Q: What does DFT (PBEsol) give for the (11-20) surface of Co2Ni2InSb (P-6m2) (8.5 Å film) (remark: not the ground state)?
A: The calculated bandgap is 0.00 eV.